First-principles data

## gas-phase reaction SbH3 + HF → SbH2F + H2
transition-state theory on ωB97M-V//PBE0-D3(BJ) results
remark: not checked against measurements; the barrier from the reactants' complex may be much higher
base-10 logarithm of the per-molecule reaction rate in s⁻¹ at 200 °C and p(co-reactant) = 100 Pa: -12.0
base-10 logarithm of the per-molecule reaction rate in s⁻¹ at 300 °C and p(co-reactant) = 100 Pa: -9.2
base-10 logarithm of the per-molecule reaction rate in s⁻¹ at 400 °C and p(co-reactant) = 100 Pa: -7.2

## gas-phase reaction SbF3 + H2O → SbF2(OH) + HF
transition-state theory on r2SCAN-D4//PBE0-D3(BJ) results
remark: not checked against measurements; the saddle lies below the separated products; the barrier from the reactants' complex may be much higher
base-10 logarithm of the per-molecule reaction rate in s⁻¹ at 200 °C and p(co-reactant) = 100 Pa: 0.7
base-10 logarithm of the per-molecule reaction rate in s⁻¹ at 300 °C and p(co-reactant) = 100 Pa: 1.0
base-10 logarithm of the per-molecule reaction rate in s⁻¹ at 400 °C and p(co-reactant) = 100 Pa: 1.3